DFT results

formula & symmetry & system & theory & remark & result \\
\hline
dissociation of Ta((CH$_3$)$_3$CNH)(NH$_3$)* into Ta(NH$_3$)* and (CH$_3$)$_3$CNH* on N-terminated ε-TaN(10-11) & - & - & rev-vdW-DF2 & - & d(Ta–N) at the transition state for the bond being cleaved 3.22 Å; ν‡ (magnitude of the imaginary frequency, fixed slab) 95 cm⁻¹; net QTAIM charge on the adsorbate in the transition state 0.56 e; zero-point vibrational energy correction to the forward reaction barrier -0.03 eV \\
alpha-quartz SiO2 & P3221 & B on Si's site next to a vacancy of O, net spin 1 μB at charge 0 and 0 μB at charge -1 & HSE06 + one-dimensional multiphonon theory & the pair isn't bound at some charges; one vibration describes it poorly; other routes probably dominate; such values missed their lab check badly, and real capture can be far faster & direct multiphonon hole capture cross-section at 300 K, charge state -1 1.4e-21 cm²; direct multiphonon hole capture cross-section at 150 K, charge state -1 6.1e-22 cm²; direct multiphonon hole capture cross-section at 450 K, charge state -1 4.5e-21 cm²; C$_p$ (300 K, direct multiphonon capture, defect charge q = -1 before capture) 7.9e-15 cm³/s; E$_a$(σ$_p$) near 300 K, q = -1 before capture 0.06 eV \\
electron-impact fragmentation of RuI(CO)$_3$ gas into the cation Ru(CO)$_3$⁺ and the atomic anion I⁻ & - & - & r2SCAN-D4//ωB97X-D3(BJ) & not checked against measurements & thermochemical threshold at 0 K 7.16 eV \\
clean (100) surface of TiN & - & reaction MoOF4 → MoOF3* + F* at a full inhibitor layer of acetylacetone (enol) (bound by Hacac → C5H7O2* + ½ H2; 3.4 per nm²), less one molecule per cell,, 1.78 nm² cell, gas at 10 Pa & transition-state theory on rev-vdW-DF2//r2SCAN+rVV10 & not checked against measurements; with estimated vibrations & Arrhenius activation energy of the reaction from the adsorbed state at 400 °C 0.19 eV; decadic logarithm of the rate coefficient in s⁻¹ for reaction out of the adsorbed state at 400 °C 11.8; base-10 logarithm of the reverse rate coefficient in s⁻¹ at 400 °C -1.2 \\